First-principles data

crystal; case; functional; remark; standard free energy change ΔG° at 25 °C [kJ/mol]
aqueous conversion of [Hf(C6H10NO4)(OH)(H2O)2] (distorted capped trigonal prismatic, singlet, ligand bound by 2 alcohol O, 1 amine N and 1 carboxyl O) to [Hf(C6H11NO4)(OH)2] (octahedral, singlet, ligand bound by 1 alcohol O, 1 alcohol OH, 1 amine N and 1 carboxyl O, protonated at coordinated alcohol O); "balanced by liquid water; ligand, in any protonation state: bicinate"; LC-ωPBE-D3(BJ)/SMD//B3LYP-D4 with no outer waters; not checked against measurements; -10.2
aqueous conversion of [Pb(C2H5O7P2)(H2O)3]⁻ (roughly square pyramidal, singlet, ligand bound by 2 phosphoryl O, protonated at alcohol O and phosphoryl O) to [Pb(C2H5O7P2)]⁻ (trigonal pyramidal, singlet, ligand bound by 3 phosphoryl O, protonated at alcohol O and phosphoryl O); "balanced by liquid water; ligand, in any protonation state: 1-hydroxyethane-1,1-diphosphonate"; r2SCAN-D4/SMD//B3LYP-D4 with no outer waters; not checked against measurements; -14.7
aqueous conversion of [Fe(C2O4)(OH)(H2O)3]⁻ (octahedral, quintet, ligand bound by 2 carboxyl O) to [Fe(C2O4)(OH)(H2O)]⁻ (tetrahedral, quintet, ligand bound by 2 carboxyl O); "balanced by liquid water; ligand, in any protonation state: oxalate"; ωB97M-V/SMD//B3LYP-D4 with no outer waters; not checked against measurements; 11.3